{"formula": "HfPtGe", "sg": "Pnma", "xc": "DFT-r2SCAN", "shear modulus [GPa]": 87, "Young's modulus of elasticity [GPa]": 227}
{"formula": "InSn₃Sb", "sg": "Cm", "xc": "r²SCAN+rVV10", "shear modulus [GPa]": 25, "Young's modulus of elasticity [GPa]": 65}
{"formula": "PdSiTeO6", "sg": "P312", "xc": "DFT-r2SCAN", "shear modulus [GPa]": 83, "Young's modulus of elasticity [GPa]": 213}
{"formula": "Ga₂V₂S₅", "sg": "P-3m1", "xc": "DFT-r2SCAN", "shear modulus [GPa]": 20, "Young's modulus of elasticity [GPa]": 50}
{"formula": "K2TeSe3", "sg": "P21/c", "xc": "r²SCAN+rVV10", "shear modulus [GPa]": 9, "Young's modulus of elasticity [GPa]": 22}
{"formula": "CaSe", "sg": "P6₃/mmc", "xc": "DFT-r2SCAN", "shear modulus [GPa]": 34, "Young's modulus of elasticity [GPa]": 83}
{"formula": "Y₅Co₂₂Al₃", "sg": "Cmmm", "xc": "DFT-r2SCAN", "shear modulus [GPa]": 55, "Young's modulus of elasticity [GPa]": 146}
{"formula": "Ta5SiC4", "sg": "P63/mmc", "xc": "DFT-PBEsol", "shear modulus [GPa]": 162.4, "Young's modulus of elasticity [GPa]": 411}
{"formula": "Tm₂CuO₄", "sg": "I4/mmm", "xc": "r²SCAN+U", "shear modulus [GPa]": 69, "Young's modulus of elasticity [GPa]": 183}
{"formula": "NaSbF6", "sg": "P21/c", "xc": "DFT-r2SCAN", "shear modulus [GPa]": 9, "Young's modulus of elasticity [GPa]": 19}
{"formula": "CrCoRuSi", "sg": "F-43m", "xc": "DFT-r2SCAN", "shear modulus [GPa]": 90, "Young's modulus of elasticity [GPa]": 241}
{"formula": "Mn22CoB6", "sg": "C2", "xc": "DFT-r2SCAN", "shear modulus [GPa]": 106, "Young's modulus of elasticity [GPa]": 246}
{"formula": "LuCoC", "sg": "P21/c", "xc": "DFT-r2SCAN", "shear modulus [GPa]": 37, "Young's modulus of elasticity [GPa]": 100}
{"formula": "MnFeF₆", "sg": "C2/c", "xc": "r²SCAN+U", "shear modulus [GPa]": 32, "Young's modulus of elasticity [GPa]": 70}
{"formula": "Hf₃Zn₁₁", "sg": "Immm", "xc": "DFT-r2SCAN", "shear modulus [GPa]": 58, "Young's modulus of elasticity [GPa]": 150}
{"formula": "MgCrAs", "sg": "P4/nmm", "xc": "DFT-r2SCAN", "shear modulus [GPa]": 43, "Young's modulus of elasticity [GPa]": 109}
{"formula": "dolomite-type BaTi(BO₃)₂", "xc": "r²SCAN+rVV10", "shear modulus [GPa]": 49, "Young's modulus of elasticity [GPa]": 129}
{"formula": "Ni₄Pd₁₃Sn₃", "sg": "P4mm", "xc": "DFT-r2SCAN", "shear modulus [GPa]": 61, "Young's modulus of elasticity [GPa]": 165}
{"formula": "LuMnSi", "sg": "Pnma", "xc": "DFT-r2SCAN", "shear modulus [GPa]": 67, "Young's modulus of elasticity [GPa]": 162}
{"formula": "MgMnGe", "sg": "P4/nmm", "xc": "DFT-r2SCAN", "shear modulus [GPa]": 45, "Young's modulus of elasticity [GPa]": 111}
{"formula": "Li₈Mn₃Sn₄O₁₅", "sg": "C2/m", "xc": "r²SCAN+U", "shear modulus [GPa]": 56, "Young's modulus of elasticity [GPa]": 143}
{"formula": "HgGaBiSe", "sg": "P6₃mc", "xc": "r²SCAN+rVV10", "shear modulus [GPa]": 19, "Young's modulus of elasticity [GPa]": 50}
{"formula": "ordered Zr₀.₅Ti₀.₅S₃", "sg": "Pm", "xc": "r²SCAN+rVV10", "shear modulus [GPa]": 26, "Young's modulus of elasticity [GPa]": 66}
{"formula": "Ti₅Mn₄Al", "sg": "P4/mmm", "xc": "DFT-PBEsol", "shear modulus [GPa]": 63, "Young's modulus of elasticity [GPa]": 169}
{"formula": "RbPO₃", "sg": "R3m", "xc": "DFT-r2SCAN", "shear modulus [GPa]": 6, "Young's modulus of elasticity [GPa]": 16}
{"formula": "NaRuO3", "sg": "Pnma", "xc": "DFT-r2SCAN", "shear modulus [GPa]": 98, "Young's modulus of elasticity [GPa]": 244}
{"formula": "Ti₃Ta₂C₄", "sg": "C2/m", "xc": "DFT-r2SCAN", "shear modulus [GPa]": 156, "Young's modulus of elasticity [GPa]": 382}
{"formula": "ordered Ba₀.₅Sr₀.₅I₂", "sg": "P2₁/m", "xc": "DFT-r2SCAN", "shear modulus [GPa]": 8, "Young's modulus of elasticity [GPa]": 20}
{"formula": "HgGeSb2", "sg": "I-42d", "xc": "DFT-r2SCAN", "shear modulus [GPa]": 23, "Young's modulus of elasticity [GPa]": 60}
{"formula": "Ti₃Ta₃Mn₆Ge₅Si", "sg": "Amm2", "xc": "DFT-r2SCAN", "shear modulus [GPa]": 90, "Young's modulus of elasticity [GPa]": 223}
{"formula": "Al2SiO5", "sg": "C2", "xc": "DFT-r2SCAN", "shear modulus [GPa]": 40, "Young's modulus of elasticity [GPa]": 101, "lab value": "Al2SiO5 (sillimanite, Pnma): shear modulus = 92.86 GPa (single crystal, 298 K, Hill average from single-crystal elastic constants, Brillouin scattering), Young's modulus = 236 GPa (single crystal, isotropic average)"}
{"formula": "ThFe", "sg": "Cmcm", "xc": "DFT-r2SCAN", "shear modulus [GPa]": 23, "Young's modulus of elasticity [GPa]": 62}